DFT results

## alpha-TeO2 (space group P41212), Mo on Te's site
HSE06 results
distance from the Mo atom to its nearest neighbour, O (charge -2): 1.89 Å
displacement of the Mo atom from the lattice site (charge -2): 0.24 Å

## single Na adatom on a freestanding 1T-SnS2 monolayer
dielectric-dependent range-separated hybrid r2SCAN results
most stable charge with Fermi level in mid gap: 1 e
highest stable charge: 1 e
lowest stable charge: -1 e

## fully H-covered 4H-SiC(0001) (one adatom on each surface Si site), surface Si atom (bonded to 3 C, and to Hf of the adsorbate; 0.1 Å above the adsorbate-free surface's top heavy atom) beside the adsorbed product of the step Si-H* + HfCl4 → Si-HfCl3* + HCl, adsorption density 1.02 nm⁻²
r2SCAN on r2SCAN+rVV10 geometries results
remark: the product may have lower forms
Bader charge of Si (ground state): 1.63 e
Bader charge of Si (with the core hole, counting its charge): 0.87 e

## a-SiO2, surface OH number density = 4.1 per nm², etch step (*O)2Si(OH)2 + HF(g) → (*O)2SiF(OH) + H2O(g) (HF replacing OH, with a neighbouring group of the surface as the proton's relay), reactant-state bonds at one Si centre: r(Si–O) = 1.60/1.63/1.64/1.64 Å, cell area = 1.45 nm²
r2SCAN+rVV10 results
remark: not checked against measurements; one patch of a glass that a learned potential made; one site of one small amorphous model; the surface is metastable, as it has a lower form
adsorption energy before reaction (negative if bound): -0.78 eV
reaction energy (from the separated reactants to the separated products): -0.08 eV
reaction energy (from the separated reactants to the separated products, at the best site found): -0.31 eV
reaction energy (from the separated reactants to the adsorbed products, before desorption): -0.40 eV

## aqueous cleavage of the Si-Si bond of Si(SiH3)(PH2)(OH)-SiH3 (a cluster model of silicon with phosphorus) by OH⁻, plus 3 explicit H2O, etchant conc. 1 M, proceeding associatively
ωB97M-V/SMD//B3LYP-D4 results
remark: this method missed its lab check
Gibbs energy of the reactant complex relative to the separated reactants (25 °C): -17.7 kJ/mol
Gibbs energy of the first transition state relative to the separated reactants (Si-O forms, 25 °C): 40.4 kJ/mol
Gibbs energy of the first intermediate relative to the separated reactants (adduct, 25 °C): 0.3 kJ/mol
Gibbs energy of the second transition state relative to the separated reactants (Si-Si breaks, 25 °C): 18.3 kJ/mol
Gibbs energy of the second intermediate relative to the separated reactants (with the bond broken and a new group on the center, 25 °C): -5.9 kJ/mol
Gibbs energy of the third transition state relative to the separated reactants (H transfer, 25 °C): -0.4 kJ/mol

## melt-quenched amorphous InGaZnO4 (quench rate 3 K/ps), Ga atom (bonded to 4 O; 1.83 Å from the defect) at an O vacancy holding one H (charge +1; as H on metal; the missing O was bonded to 2 Ga and 1 Zn; nearest metals Ga at 1.8 Å, Ga at 2.0 Å, Zn at 2.7 Å, Zn at 2.9 Å and Zn at 3.2 Å)
r²SCAN results
remark: not checked against measurements; a learned potential made the glass; without the cell's charged background, about 0.2 eV higher per unit of positive charge; with the core hole its sign may differ
initial-state Ga 1s binding-energy shift (relative to its element's mean in the defect-free film): 0.34 eV
initial-state Ga 1s binding-energy shift (relative to the same atom without the defect): 0.41 eV

## TiN (space group Fm-3m, #225), cobalt diffusing by the vacancy mechanism, N-site substitutional–vacancy pair, vacancy also on the N site
optB86b-vdW on r2SCAN geometries results
remark: not checked against measurements; activation energies built on it missed their lab check
migration barrier (in all three dimensions): 2.61 eV
top of the highest hop in which the guest moves (above the lowest guest-vacancy pair): 1.08 eV

## Ta3N5 (space group Cmcm, #63), Cr_Ta, 8f position, CN = 6 (N), average neighbour distance 2.09 Å
r²SCAN results
local moment on the Cr atom (charge -2, in its PAW sphere): 2.55 μB